* AlB$_2$As$_3$ [Imm2, #44]: PBEsol (remark: without LO-TO splitting) highest zone-center phonon frequency 638 cm-1
* Hf$_5$Cr [Cmmm, #65]: PBEsol formation energy 0.10 eV/atom
* Na$_6$AgAuO$_2$ [P$\bar{6}$m2, #187]: SevenNet-0 (machine-learned potential) lowest optical phonon at the zone centre (negative if imaginary) 24.19 cm⁻¹
* Zr$_4$GaSiC$_2$ [P$\bar{6}$m2, #187]: PBEsol lowest optical phonon at the zone centre (negative if imaginary) 75.97 cm⁻¹
* SrSiF$_6$ [Fm$\bar{3}$m, #225]: DD-PBE0 calculated band gap 13.81 eV
* Co2TiSi2 [I4/mmm], on the lattice of Co2HfSi2: r2SCAN resistivity times mean free path, ρλ (along c) 8.379 10⁻¹⁶ Ω m²
* Ba$_2$Zn$_2$SiGa [P$\bar{6}$m2, #187]: mBEEF density of states within about 0.2 eV of the Fermi level 0.528 states/eV per atom
* Ba$_2$Hg$_3$Ga [Pmm2, #25]: PBEsol formation energy -0.53 eV/atom
* Ta$_2$VCo [Immm, #71]: HSE06 (remark: doubtful) volume 15.6 Å³/atom
* In$_2$Sb [P6$_3$/mmc, #194]: PBEsol formation energy -0.01 eV/atom
* MgScZr [P3m1]: HSE06 lowest optical phonon at the zone centre (negative if imaginary) 101.1 cm⁻¹
* SnTi$_2$S$_6$ [C2/m, #12]: rVV10 lowest optical phonon at the zone centre (negative if imaginary) 41.99 cm⁻¹
* TiNbGe [Ima2]: rev-vdW-DF2 (remark: doubtful: it includes the strain energy of another functional's geometry) formation energy -0.43 eV/atom
* Zr$_2$Cr$_3$Ir [R$\bar{3}$m, #166]: HSE06 formation energy 0.26 eV/atom
* TiMnRu$_2$ [P4/mmm, #123]: PBEsol (remark: without LO-TO splitting) highest zone-center phonon frequency 280 cm-1
* GaAl$_3$As$_3$Bi [Pmm2, #25]: MS1 (remark: doubtful) hole mass (harmonic mean over directions) 0.161 m_e
* Mn$_2$P [I4/mcm, #140], +3.6% shear strain between [001] and [110]: r2SCAN lowest optical phonon at the zone centre (negative if imaginary) 169.3 cm⁻¹
* TiPtS2Se2 [C2/m], on the lattice of SnPtS2Se2: rVV10 (remark: without LO-TO splitting) highest zone-center phonon frequency 276 cm-1
* wurtzite CdTe [P63mc]: r2SCAN (remark: doubtful) mean electronic relative permittivity 7.309, long-wavelength refractive index (mean over directions) 2.704; vs observed: CdTe (F-43m): refractive index 2.67 (infrared); CdTe (phase not stated): electronic permittivity 7.2 (80 K)
* LaPtAu$_2$ [I4/mmm, #139]: PBEsol volume 19.9 Å³/atom
* LaRhZnGe$_2$ [I$\bar{4}$m2, #119]: PBEsol bulk modulus 113 GPa
* BaLu$_2$O$_4$ [Fd$\bar{3}$m, #227]: RS-DDH calculated band gap 5.28 eV
* Hf$_2$N [R$\bar{3}$m, #166]: HSE06 calculated band gap 0.00 eV
* Sc$_4$As$_3$S [Cmmm, #65], +2% biaxial strain in the (001) plane: r²SCAN+SOC volume 20.4 Å³/atom
* BaSc2La [P4/mmm]: HSE06 (remark: doubtful: it includes the strain energy of another functional's geometry) formation energy 0.31 eV/atom
* Ti$_3$Cu$_4$ [I4/mmm, #139], -2% biaxial strain in the (001) plane: PBEsol (remark: without LO-TO splitting) highest zone-center phonon frequency 326 cm-1
* SrZrAg2Zn2 [P-3m1]: PBEsol bulk modulus 63 GPa
* Ti6Ga2O [Fm-3m]: HSE06 calculated band gap 0.40 eV
* MgLaCu2 [Fm-3m], +2.4% biaxial strain in the (111) plane: optB88-vdW density of states within about 0.2 eV of the Fermi level 0.737 states/eV per atom, mean Fermi velocity 4.112 10⁵ m/s, mean in-plane stress, positive in tension 1.723 GPa
* Cs$_2$CaSe$_2$ [Ibam, #72]: PBEsol formation energy -1.43 eV/atom
* wurtzite SiC, +2.4% uniaxial strain along [1-100]: evGW0@r²SCAN calculated band gap 3.26 eV; vs observed: unstrained SiC (2H, P63mc): band gap 3.2 eV
* RbLiPtF$_6$ [P312, #149]: PBEsol shear modulus (Hill average) 11.39 GPa, Young's modulus (Hill average) 29.85 GPa, elastic constant C11 40.89 GPa, elastic constant C12 18.32 GPa, elastic constant C13 18.86 GPa